DFT results

MgAg2Li2Cl6 (No. 12) / r2SCAN / Bader volume averaged over Li sites: 3.7 Å³ / Bader volume averaged over Ag sites: 19.4 Å³ / Bader volume averaged over Mg sites: 5.5 Å³ / Bader volume averaged over Cl sites: 28.8 Å³
InPb2LiBr6 (No. 146) / r2SCAN+rVV10 / Bader volume averaged over Li sites: 4.1 Å³ / Bader volume averaged over Pb sites: 25.5 Å³ / Bader volume averaged over In sites: 31.0 Å³ / Bader volume averaged over Br sites: 40.3 Å³
PtPd4Mn5 (No. 47) / r2SCAN / Bader volume averaged over Mn sites: 11.2 Å³ / Bader volume averaged over Pd sites: 17.8 Å³ / Bader volume averaged over Pt sites: 19.6 Å³
In3Pt4Ba2 (No. 64) / r2SCAN / Bader volume averaged over Ba sites: 23.9 Å³ / Bader volume averaged over Pt sites: 25.3 Å³ / Bader volume averaged over In sites: 19.0 Å³
TiCr3Ag3S8 (No. 8) / r2SCAN / Bader volume averaged over Ag sites: 21.8 Å³ / Bader volume averaged over Cr sites: 9.5 Å³ / Bader volume averaged over Ti sites: 8.8 Å³ / Bader volume averaged over S sites: 23.0 Å³
Nd(HSeO3)(SeO3)·2H2O (No. 19) / r2SCAN+rVV10 / Bader volume averaged over Nd sites: 15.9 Å³ / Bader volume averaged over H sites: 1.8 Å³ / Bader volume averaged over Se sites: 16.9 Å³ / Bader volume averaged over O sites: 16.4 Å³
manganese hexafluorozirconate (No. 12) / r2SCAN+U+rVV10 / Bader volume averaged over Mn sites: 10.4 Å³ / Bader volume averaged over Zr sites: 9.9 Å³ / Bader volume averaged over F sites: 15.0 Å³
Sn3InMg2 (No. 65) / r2SCAN / Bader volume averaged over Mg sites: 8.1 Å³ / Bader volume averaged over In sites: 26.6 Å³ / Bader volume averaged over Sn sites: 35.0 Å³
Ti2WB6 (P6/mmm) / r2SCAN / Bader volume averaged over Ti sites: 8.2 Å³ / Bader volume averaged over W sites: 12.2 Å³ / Bader volume averaged over B sites: 8.0 Å³
C6H8ClN3O5 (No. 2) / r2SCAN+rVV10 / Bader volume averaged over C sites: 10.2 Å³ / Bader volume averaged over H sites: 4.0 Å³ / Bader volume averaged over O sites: 17.0 Å³ / Bader volume averaged over N sites: 12.5 Å³ / Bader volume averaged over Cl sites: 5.5 Å³
BiLi3O3 (No. 2) / r2SCAN / Bader volume averaged over Li sites: 3.1 Å³ / Bader volume averaged over Bi sites: 25.0 Å³ / Bader volume averaged over O sites: 17.5 Å³
FeMoTi2 (No. 123) / r2SCAN / Bader volume averaged over Ti sites: 10.4 Å³ / Bader volume averaged over Mo sites: 20.6 Å³ / Bader volume averaged over Fe sites: 17.4 Å³
Co3Fe2Ge (No. 164) / r2SCAN / Bader volume averaged over Fe sites: 10.6 Å³ / Bader volume averaged over Co sites: 11.6 Å³ / Bader volume averaged over Ge sites: 13.7 Å³
CaBi2O5 (Cmcm) / r2SCAN / Bader volume averaged over Ca sites: 12.7 Å³ / Bader volume averaged over Bi sites: 16.5 Å³ / Bader volume averaged over O sites: 17.4 Å³
Ni3CoLa2P4 (No. 115) / r2SCAN / Bader volume averaged over La sites: 19.1 Å³ / Bader volume averaged over Co sites: 12.2 Å³ / Bader volume averaged over Ni sites: 12.0 Å³ / Bader volume averaged over P sites: 17.0 Å³
RuPt3Ba2O12 (No. 166) / r2SCAN / Bader volume averaged over Ba sites: 26.8 Å³ / Bader volume averaged over Pt sites: 12.0 Å³ / Bader volume averaged over Ru sites: 9.0 Å³ / Bader volume averaged over O sites: 12.5 Å³
Zn2VTi2 (No. 12) / r2SCAN / Bader volume averaged over Ti sites: 12.8 Å³ / Bader volume averaged over V sites: 15.5 Å³ / Bader volume averaged over Zn sites: 17.3 Å³
Yb2CuGe6 (C2/m) / r2SCAN / Bader volume averaged over Yb sites: 16.0 Å³ / Bader volume averaged over Cu sites: 14.5 Å³ / Bader volume averaged over Ge sites: 21.2 Å³
Sr5P3 (No. 12) / r2SCAN+rVV10 / Bader volume averaged over Sr sites: 23.2 Å³ / Bader volume averaged over P sites: 42.6 Å³
discandium trisulfide (No. 15) / r2SCAN / Bader volume averaged over Sc sites: 10.0 Å³ / Bader volume averaged over S sites: 28.8 Å³
Al2CuW (No. 65) / r2SCAN / Bader volume averaged over W sites: 26.9 Å³ / Bader volume averaged over Cu sites: 15.2 Å³ / Bader volume averaged over Al sites: 7.7 Å³
GaNbIr2 (No. 123) / r2SCAN / Bader volume averaged over Ir sites: 18.4 Å³ / Bader volume averaged over Nb sites: 12.5 Å³ / Bader volume averaged over Ga sites: 9.8 Å³
ZnPd5Mg2 (No. 55) / r2SCAN / Bader volume averaged over Mg sites: 5.3 Å³ / Bader volume averaged over Pd sites: 19.4 Å³ / Bader volume averaged over Zn sites: 11.8 Å³
Y10B2Br15 (P-1) / r2SCAN+rVV10 / Bader volume averaged over Y sites: 16.2 Å³ / Bader volume averaged over B sites: 25.7 Å³ / Bader volume averaged over Br sites: 35.8 Å³